DFT results

Calculations on the reaction O-H* + Ru(EtCp)2 → O-Ru(EtCp)* + EtCpH (Ru(EtCp)2 = bis(ethylcyclopentadienyl)ruthenium) at a full inhibitor layer of (3-aminopropyl)triethoxysilane (bound by APTES + H* → SiC7H18NO2* + C2H6O; 1.4 per nm²), less one molecule per cell, on a-SiO$_{2}$ (4.1 OH/nm²) (surface cell area 1.45 nm²) with ωB97M-V//r²SCAN+rVV10 (remark: not checked against measurements; one patch of a glass that a learned potential made; the slab has a lower form) yield an E$_{TS}$ relative to the separated reactants of 1.46 eV, an E$_{TS}$ − E$_{IS}$, with the adsorbed state as initial state (IS) of 2.76 eV, a ΔE, separated reactants → adsorbed products of 0.45 eV and a reaction energy from the separated reactants to the separated products of 1.96 eV.
Calculations on W on Ga's site in zinc-blende GaP (F-43m) (charge +1, 2 unpaired electrons, no free-carrier scattering, 1e20 defects/cm³) with PBEsol (partly with r²SCAN force constants) + T-matrix and Boltzmann transport (remark: the same calculation in r2SCAN missed its lab check on dopants that give free carriers; the defect's scattering is probably a little low; leaves out scattering by the defect's spin or reorientation; from a small supercell, whose images affect the defect strongly) yield a lattice thermal conductivity reduction at 300 K of 66 % and an increase in thermal resistivity at 300 K of 20 m K/kW.